Calculated properties

β-Sn3N4 [P63/m], Ga substituting for Sn, 1 in 12 by GGA-PBEsol -> calculated largest energy gap near the Fermi level 0.458 eV, calculated HOMO-LUMO energy gap ΔE_HL 0.000 eV [experimental value: undoped Sn3N4 (γ, spinel, Fd-3m): band gap = 1.55 eV]
ordered Sc0.5In0.5N(110) [P4/mmm, #123], 4.6 Å film by GGA-PBEsol (remark: doubtful: the gap is so narrow that the bands may be crossed or inverted) -> calculated VBM–CBM gap 0.05 eV
Hf2SSe3 [P-3m1] by r2SCAN+D3(BJ) -> hole effective mass (harmonic mean over directions) 0.286 m_0
NbWTe4 [P-6m2], neutral Nb interstitial, 24-atom cell by GGA-PBE -> density of states N(E) averaged over approximately E_F ± 0.4 eV 0.490 states/eV per atom
RuPdSi4(11-20) [R-3m, #166], 8.1 Å film by PET-OMat-S (machine-learned potential) -> γ_surf 1.10 J m⁻²
PbSiGe2 [R3m] by GGA-PBEsol -> cell parameter a 4.168 Å, unit cell dimension c 20.77 Å
MnTe(110) [Fm-3m, #225], 9.9 Å film by PET-OMat-S (machine-learned potential) (remark: not the ground state) -> γ_surf 0.51 J m⁻²
Ba2Ag2PBi [P-6m2, #187], Cs substituting for Ba (CsBa), 25% Cs by r2SCAN+D4 -> density of states N(E) averaged over approximately E_F ± 0.4 eV 0.190 states/eV per atom
HfGe2Si3N8 [Cm] by PET-MAD-S 1.6 (machine-learned potential) -> volume per atom 9.7 Å^3/atom
ScAlPAs [Pmn2_1, #31], neutral native P interstitial (P_i), 32-atom cell by GGA-PBEsol -> maximum displacement of a host atom from its unrelaxed position 0.665 Å
CsCl-type IrGa(110) [Pm-3m, #221], 8.7 Å film by GGA-PBE -> workfunction 5.05 eV
Ga4AlAs4Sb(010) [Cm, #8], 4.1 Å film by GGA-PBEsol -> E_vac − E_VBM 5.22 eV
CaCuF4 [I4/mcm, #140], S substituting for F (SF), 1 in 16 by GGA-PBE -> substitutional energy 4.70 eV
alpha-CdSO4 [Pmn21], (100) surface, 9.8 Å film by PBE+D3 -> EA 4.63 eV
hexagonal Laves phase ZrOs2 by GGA-PBEsol -> density of states N(E) averaged over approximately E_F ± 0.4 eV 0.892 states/eV per atom
La2SO6 [C2/c, #15] by MACE-MPA-0 (machine-learned potential) -> volume per atom 14.0 Å^3/atom